DFT results

We ran ωB97M-V/SMD//B3LYP-D4 with no outer waters on the aqueous conversion of [TiF(OH)4]⁻ (trigonal bipyramidal, singlet) to [TiOF(OH)2]⁻ (tetrahedral, singlet) (water in the balanced reaction taken as liquid) (remark: not checked against measurements) and found that its Gibbs energy change under standard-state conditions at 25 °C is -11.7 kJ/mol.
We ran ωB97M-V/SMD//B3LYP-D4 with no outer waters on the aqueous conversion of [MoF6(H2O)] (capped trigonal prismatic, singlet) to [MoF6] (octahedral, singlet) (water in the balanced reaction taken as liquid) (remark: not checked against measurements) and found that its Gibbs energy change under standard-state conditions at 25 °C is 0.4 kJ/mol.
We ran PBE0-D3(BJ)/SMD//B3LYP-D4 with no outer waters on the aqueous conversion of [V(OH)3(H2O)3] (octahedral, triplet) to [V(OH)3(H2O)2] (trigonal bipyramidal, triplet) (water in the balanced reaction taken as liquid) (remark: not checked against measurements) and found that its Gibbs energy change under standard-state conditions at 25 °C is -23.1 kJ/mol.
We ran LC-ωPBE-D3(BJ)/SMD//B3LYP-D4 with no outer waters on the aqueous conversion of [Ti(C6H6NO6)(OH)(H2O)] (distorted octahedral, singlet, ligand bound by 1 amine N and 3 carboxyl O) to [Ti(C6H7NO6)(OH)2] (octahedral, singlet, ligand bound by 1 amine N and 3 carboxyl O, protonated at carboxyl O) (balanced by liquid water; ligand, in any protonation state: nitrilotriacetate) (remark: not checked against measurements) and found that its Gibbs energy change under standard-state conditions at 25 °C is 8.8 kJ/mol.
When the aqueous conversion of [WO2(C3H3O4)(OH)(H2O)] (distorted octahedral, singlet, ligand bound by 2 carboxyl O, protonated at carboxyl O) to [WO(C3H3O4)(OH)3(H2O)] (octahedral, singlet, ligand bound by 1 carboxyl O, protonated at carboxyl O) (balanced by liquid water; ligand, in any protonation state: malonate) is calculated with PBE0-D3(BJ)/SMD//B3LYP-D4 with no outer waters (remark: not checked against measurements), the Gibbs energy change under standard-state conditions at 25 °C is 7.5 kJ/mol.
We ran ωB97M-V/SMD//B3LYP-D4 with no outer waters on the aqueous conversion of [Hf(SO4)(H2O)7]²⁺ (square antiprismatic, singlet, ligand bound by 1 sulfuryl O) to [Hf(SO4)(H2O)6]²⁺ (dodecahedral, singlet, ligand bound by 2 sulfuryl O) (balanced by liquid water; ligand, in any protonation state: sulfate) (remark: not checked against measurements) and found that its Gibbs energy change under standard-state conditions at 25 °C is -13.7 kJ/mol.
We ran LC-ωPBE-D3(BJ)/SMD//B3LYP-D4 with no outer waters on the aqueous conversion of [Ni(HO2)(H2O)5]⁺ (octahedral, triplet, ligand bound by 1 O, protonated at O) to [Ni(HO2)(H2O)4]⁺ (square pyramidal, triplet, ligand bound by 1 O, protonated at O) (balanced by liquid water; ligand, in any protonation state: peroxide) (remark: not checked against measurements) and found that its Gibbs energy change under standard-state conditions at 25 °C is 13.0 kJ/mol.
When the conversion of singlet octahedral [GeCl₅(H₂O)]⁻ to singlet trigonal bipyramidal [GeCl₅]⁻ in aqueous solution (water in the balanced reaction taken as liquid) is calculated with LC-ωPBE-D3(BJ)/SMD//B3LYP-D4 with no outer waters (remark: not checked against measurements), the Gibbs energy change under standard-state conditions at 25 °C is -17.5 kJ/mol.
When the aqueous conversion of [Al(H2P2O7)(H2O)5]⁺ (octahedral, singlet, ligand bound by 1 phosphoryl O, protonated at phosphoryl O ×2) to [Al(H2P2O7)(H2O)4]⁺ (octahedral, singlet, ligand bound by 2 phosphoryl O, protonated at phosphoryl O ×2) (balanced by liquid water; ligand, in any protonation state: pyrophosphate) is calculated with PBE0-D3(BJ)/SMD//B3LYP-D4 with no outer waters (remark: not checked against measurements), the Gibbs energy change under standard-state conditions at 25 °C is -17.3 kJ/mol.
When the aqueous conversion of [Cd(C2H4O7P2)(H2O)4]²⁻ (distorted octahedral, singlet, ligand bound by 2 phosphoryl O, protonated at alcohol O) to [Cd(C2H4O7P2)(H2O)3]²⁻ (trigonal bipyramidal, singlet, ligand bound by 2 phosphoryl O, protonated at alcohol O) (balanced by liquid water; ligand, in any protonation state: 1-hydroxyethane-1,1-diphosphonate) is calculated with LC-ωPBE-D3(BJ)/SMD//B3LYP-D4 with no outer waters (remark: not checked against measurements), the Gibbs energy change under standard-state conditions at 25 °C is -2.3 kJ/mol.
We ran LC-ωPBE-D3(BJ)/SMD//B3LYP-D4 with no outer waters on the aqueous conversion of [RuF3(OH)(H2O)2]⁻ (octahedral, doublet) to [RuF3(OH)]⁻ (square planar, quartet) (water in the balanced reaction taken as liquid) (remark: not checked against measurements) and found that its Gibbs energy change under standard-state conditions at 25 °C is 1.5 kJ/mol.
We ran r²SCAN-D4/SMD//B3LYP-D4 with no outer waters on the aqueous conversion of [Ru(HO2)(OH)3(H2O)2] (octahedral, triplet, ligand bound by 1 O, protonated at O) to [Ru(HO2)(OH)3(H2O)] (trigonal bipyramidal, singlet, ligand bound by 1 O, protonated at O) (balanced by liquid water; ligand, in any protonation state: peroxide) (remark: not checked against measurements) and found that its Gibbs energy change under standard-state conditions at 25 °C is 5.8 kJ/mol.
We ran r²SCAN-D4/SMD//B3LYP-D4 with no outer waters on the aqueous conversion of [Cu(C3H3O4)(H2O)4]⁺ (square pyramidal, doublet, ligand bound by 1 carboxyl O, protonated at carboxyl O) to [Cu(C3H3O4)(H2O)3]⁺ (square pyramidal, doublet, ligand bound by 2 carboxyl O, protonated at carboxyl O) (balanced by liquid water; ligand, in any protonation state: malonate) (remark: not checked against measurements) and found that its Gibbs energy change under standard-state conditions at 25 °C is -1.9 kJ/mol.
We ran LC-ωPBE-D3(BJ)/SMD//B3LYP-D4 with no outer waters on the aqueous conversion of [WO2(C9H6NO)(OH)(H2O)] (distorted octahedral, singlet, ligand bound by 1 phenolic O and 1 ring N) to [WO2(C9H6NO)(OH)] (trigonal bipyramidal, singlet, ligand bound by 1 phenolic O and 1 ring N) (balanced by liquid water; ligand, in any protonation state: 8-hydroxyquinolinate) (remark: not checked against measurements) and found that its Gibbs energy change under standard-state conditions at 25 °C is 8.1 kJ/mol.
When the aqueous conversion of [In(C5HF6O2)(H2O)4]²⁺ (octahedral, singlet, ligand bound by 2 carbonyl O) to [In(C5HF6O2)(H2O)5]²⁺ (pentagonal bipyramidal, singlet, ligand bound by 2 carbonyl O) (balanced by liquid water; ligand, in any protonation state: hexafluoroacetylacetonate) is calculated with ωB97M-V/SMD//B3LYP-D4 with no outer waters (remark: not checked against measurements), the Gibbs energy change under standard-state conditions at 25 °C is 11.4 kJ/mol.
When the aqueous conversion of [Fe(C7H3NO4)(H2O)3]⁺ (distorted octahedral, sextet, ligand bound by 2 carboxyl O and 1 ring N) to [Fe(C7H3NO4)(H2O)4]⁺ (pentagonal bipyramidal, sextet, ligand bound by 2 carboxyl O and 1 ring N) (balanced by liquid water; ligand, in any protonation state: dipicolinate) is calculated with r²SCAN-D4/SMD//B3LYP-D4 with no outer waters (remark: not checked against measurements), the Gibbs energy change under standard-state conditions at 25 °C is 8.4 kJ/mol.
We ran LC-ωPBE-D3(BJ)/SMD//B3LYP-D4 with no outer waters on the aqueous conversion of [CeF2(OH)(H2O)2] (distorted trigonal bipyramidal, doublet) to [CeF2(OH)(H2O)3] (octahedral, doublet) (water in the balanced reaction taken as liquid) (remark: not checked against measurements) and found that its Gibbs energy change under standard-state conditions at 25 °C is 7.9 kJ/mol.
When the aqueous conversion of [Mn(SO4)(H2O)5] (octahedral, sextet, ligand bound by 1 sulfuryl O) to [Mn(SO4)(H2O)4] (octahedral, sextet, ligand bound by 2 sulfuryl O) (balanced by liquid water; ligand, in any protonation state: sulfate) is calculated with PBE0-D3(BJ)/SMD//B3LYP-D4 with no outer waters (remark: not checked against measurements), the Gibbs energy change under standard-state conditions at 25 °C is 10.3 kJ/mol.
We ran LC-ωPBE-D3(BJ)/SMD//B3LYP-D4 with no outer waters on the aqueous conversion of [CaF(H2O)7]⁺ (dodecahedral, singlet) to [CaF(H2O)6]⁺ (pentagonal bipyramidal, singlet) (water in the balanced reaction taken as liquid) (remark: not checked against measurements) and found that its Gibbs energy change under standard-state conditions at 25 °C is -7.6 kJ/mol.
When the aqueous conversion of [TaCl2(OH)3(H2O)] (octahedral, singlet) to [TaOCl2(OH)(H2O)2] (octahedral, singlet) (water in the balanced reaction taken as liquid) is calculated with LC-ωPBE-D3(BJ)/SMD//B3LYP-D4 with no outer waters (remark: not checked against measurements), the Gibbs energy change under standard-state conditions at 25 °C is 11.5 kJ/mol.
When the aqueous conversion of [NiF3(OH)(H2O)2]²⁻ (octahedral, triplet) to [NiF3(OH)(H2O)]²⁻ (square pyramidal, triplet) (water in the balanced reaction taken as liquid) is calculated with ωB97M-V/SMD//B3LYP-D4 with 12 explicit outer waters and a learned potential's vibrations (remark: not checked against measurements; unsure by about 10 kJ/mol; a species may have a lower form), the Gibbs energy change under standard-state conditions at 25 °C is 36.0 kJ/mol.
When the aqueous conversion of [Al(C6H4NO2)(H2O)4]²⁺ (octahedral, singlet, ligand bound by 1 carboxyl O and 1 ring N) to [Al(C6H5NO2)(OH)(H2O)4]²⁺ (octahedral, singlet, ligand bound by 1 carboxyl O, protonated at ring N) (balanced by liquid water; ligand, in any protonation state: picolinate) is calculated with r²SCAN-D4/SMD//B3LYP-D4 with no outer waters (remark: not checked against measurements), the Gibbs energy change under standard-state conditions at 25 °C is 14.0 kJ/mol.
When the aqueous conversion of [WOF3(H2O)2] (distorted octahedral, doublet) to [WOF3(H2O)] (square pyramidal, doublet) (water in the balanced reaction taken as liquid) is calculated with PBE0-D3(BJ)/SMD//B3LYP-D4 with no outer waters (remark: not checked against measurements), the Gibbs energy change under standard-state conditions at 25 °C is 12.9 kJ/mol.
When the aqueous conversion of [Pb(H3SiO4)(H2O)3]⁺ (distorted seesaw, singlet, ligand bound by 1 O, protonated at O ×3) to [Pb(H3SiO4)(H2O)4]⁺ (square pyramidal, singlet, ligand bound by 1 O, protonated at O ×3) (balanced by liquid water; ligand, in any protonation state: silicate) is calculated with LC-ωPBE-D3(BJ)/SMD//B3LYP-D4 with no outer waters (remark: not checked against measurements), the Gibbs energy change under standard-state conditions at 25 °C is 11.5 kJ/mol.
When the aqueous conversion of [Hf(HPO4)(H2O)6]²⁺ (dodecahedral, singlet, ligand bound by 2 phosphoryl O, protonated at phosphoryl O) to [Hf(HPO4)(H2O)7]²⁺ (tricapped trigonal prismatic, singlet, ligand bound by 2 phosphoryl O, protonated at phosphoryl O) (balanced by liquid water; ligand, in any protonation state: phosphate) is calculated with PBE0-D3(BJ)/SMD//B3LYP-D4 with no outer waters (remark: not checked against measurements), the Gibbs energy change under standard-state conditions at 25 °C is 36.5 kJ/mol.
We ran PBE0-D3(BJ)/SMD//B3LYP-D4 with no outer waters on the aqueous conversion of [Co(CH2N5)(OH)(H2O)3] (trigonal bipyramidal, quartet, ligand bound by 1 ring N) to [Co(CH2N5)(OH)(H2O)4] (octahedral, quartet, ligand bound by 1 ring N) (balanced by liquid water; ligand, in any protonation state: 5-aminotetrazolate) (remark: not checked against measurements) and found that its Gibbs energy change under standard-state conditions at 25 °C is 10.9 kJ/mol.
When the aqueous conversion of [FeCl(OH)(H2O)4] (octahedral, quintet) to [FeCl(OH)(H2O)3] (trigonal bipyramidal, quintet) (water in the balanced reaction taken as liquid) is calculated with LC-ωPBE-D3(BJ)/SMD//B3LYP-D4 with no outer waters (remark: not checked against measurements), the Gibbs energy change under standard-state conditions at 25 °C is -16.5 kJ/mol.
We ran ωB97M-V/SMD//B3LYP-D4 with no outer waters on the aqueous conversion of [MoO2(C2H4NO2)(OH)(H2O)] (distorted octahedral, singlet, ligand bound by 1 O on N and 1 carbonyl O, protonated at amide N) to [MoO2(C2H4NO2)(OH)] (square pyramidal, singlet, ligand bound by 1 O on N and 1 carbonyl O, protonated at amide N) (balanced by liquid water; ligand, in any protonation state: acetohydroxamate) (remark: not checked against measurements) and found that its Gibbs energy change under standard-state conditions at 25 °C is 0.8 kJ/mol.
We ran ωB97M-V/SMD//B3LYP-D4 with no outer waters on the aqueous conversion of [Zn(NCS)(H2O)5]⁺ (octahedral, singlet, ligand bound by 1 N) to [Zn(NCS)(H2O)3]⁺ (tetrahedral, singlet, ligand bound by 1 N) (balanced by liquid water; ligand, in any protonation state: thiocyanate) (remark: not checked against measurements) and found that its Gibbs energy change under standard-state conditions at 25 °C is 13.6 kJ/mol.
When the aqueous conversion of [Sc(C4H4O6)(H2O)4]⁺ (pentagonal bipyramidal, singlet, ligand bound by 1 alcohol OH and 2 carboxyl O, protonated at alcohol O and coordinated alcohol O) to [Sc(C4H4O6)(H2O)3]⁺ (octahedral, singlet, ligand bound by 1 alcohol OH and 2 carboxyl O, protonated at alcohol O and coordinated alcohol O) (balanced by liquid water; ligand, in any protonation state: L-tartrate) is calculated with LC-ωPBE-D3(BJ)/SMD//B3LYP-D4 with no outer waters (remark: not checked against measurements), the Gibbs energy change under standard-state conditions at 25 °C is 6.4 kJ/mol.
When the aqueous conversion of [Ni(C2H4N4)(OH)(H2O)4]⁺ (octahedral, triplet, ligand bound by 1 ring N, protonated at ring N) to [Ni(C2H3N4)(H2O)5]⁺ (octahedral, triplet, ligand bound by 1 ring N) (balanced by liquid water; ligand, in any protonation state: 3-amino-1,2,4-triazole) is calculated with r²SCAN-D4/SMD//B3LYP-D4 with no outer waters (remark: not checked against measurements), the Gibbs energy change under standard-state conditions at 25 °C is 2.1 kJ/mol.
We ran PBE0-D3(BJ)/SMD//B3LYP-D4 with no outer waters on the aqueous conversion of [Ti(C4H3O6)(OH)3(H2O)]²⁻ (distorted octahedral, singlet, ligand bound by 1 alcohol O and 1 carboxyl O, protonated at alcohol O) to [Ti(C4H3O6)(OH)3]²⁻ (octahedral, singlet, ligand bound by 1 alcohol O and 2 carboxyl O, protonated at alcohol O) (balanced by liquid water; ligand, in any protonation state: L-tartrate) (remark: not checked against measurements) and found that its Gibbs energy change under standard-state conditions at 25 °C is -12.9 kJ/mol.